Simulation summary

With r2SCAN+U, we obtain for Cu11Ta6O26 (P-1) a site magnetic moment (max.) of 0.73 μ_B, a magnetization of 0.00 T and a magnetic energy difference ΔE = E_other − EFM (lowest-energy other order) of -10 meV per magnetic atom.

Calculations on Bi3MoO7 (bismuth molybdenum oxide) (C2, monoclinic) with HSE06 hybrid DFT yield a site magnetic moment (max.) of 0.43 μ_B and a magnetization of 0.00 T.

Calculations on SrMgMn(PO4)2 (P-1, triclinic) with r2SCAN+U yield a site magnetic moment (max.) of 4.14 μ_B, a magnetization of 0.00 T and a magnetic energy difference ΔE = E_other − EFM (lowest-energy other order) of -6 meV per magnetic atom.

With r2SCAN meta-GGA, we obtain for ThFe2Ge2 (I4/mmm) a site magnetic moment (max.) of 2.61 μ_B, a magnetization of 0.00 T, an abs(P(EF)) of 0.00 % and a magnetic energy difference ΔE = E_other − EFM (lowest-energy other order) of -11 meV per magnetic atom.

With r2SCAN meta-GGA, we obtain for Sr3MgO (strontium magnesium oxide) (Pm-3m, cubic) (remark: the magnetic order is undecided) a site magnetic moment (max.) of 0.08 μ_B, a magnetization of 0.03 T and an abs(P(EF)) of 12 %.

Calculations on the La-Mg-Co compound La4Mg3Co2 (P2/m, monoclinic) with r2SCAN meta-GGA (remark: the magnetic order is undecided) yield a site magnetic moment (max.) of 1.31 μ_B, a magnetization of 0.00 T, an abs(P(EF)) of 0.00 % and a magnetic energy difference ΔE = E_other − EFM (lowest-energy other order) of -4 meV per magnetic atom.

With r2SCAN meta-GGA, we obtain for Zr3Ga2N (zirconium gallium nitride) (P4_132, cubic) (remark: the magnetic order is undecided) a site magnetic moment (max.) of 0.08 μ_B, a magnetization of 0.07 T and an abs(P(EF)) of 25 %.

Calculations on RhO2 (Pa-3) with r2SCAN meta-GGA yield a site magnetic moment (max.) of 0.34 μ_B, a magnetization of 0.33 T, an abs(P(EF)) of 29 % and a magnetic energy difference ΔE = E_other − EFM (lowest-energy other order) of 32 meV per magnetic atom.

Calculations on CrO(PO4) (P4/n, tetragonal) with r2SCAN+U+rVV10 yield a site magnetic moment (max.) of 0.83 μ_B, a magnetization of 0.15 T and a magnetic energy difference ΔE = E_other − EFM (lowest-energy other order) of 1 meV per magnetic atom.

Calculations on BaTm2NiO5 (Pnma) with r2SCAN meta-GGA (remark: 4f moments left out) yield a site magnetic moment (max.) of 1.53 μ_B, a magnetization of 0.00 T and a magnetic energy difference ΔE = E_other − EFM (lowest-energy other order) of -3 meV per magnetic atom.

With r2SCAN+rVV10, we obtain for Cu(NH3)2(C2N3)2 (P2_1/c, monoclinic) (remark: the magnetic order is undecided) a site magnetic moment (max.) of 0.67 μ_B, a magnetization of 0.06 T and a magnetic energy difference ΔE = E_other − EFM (lowest-energy other order) of 0.0 meV per magnetic atom.

Calculations on La4OsSi (lanthanum osmium silicide) (P2_1/m, monoclinic) with r2SCAN meta-GGA yield a site magnetic moment (max.) of 0.17 μ_B, a magnetization of 0.00 T, an abs(P(EF)) of 0.00 % and a magnetic energy difference ΔE = E_other − EFM (lowest-energy other order) of -6 meV per magnetic atom.